silver substituted for aluminum at the (112)[11̄0] symmetrical tilt grain boundary in theta-CuAl₂, substitutional at the most open Al site, one solute per 0.83 nm²; DFT (r2SCAN) (remark: not checked against measurements); segregation energy relative to a substitutional site in bulk CuAl₂ (negative = favorable segregation): -0.41 eV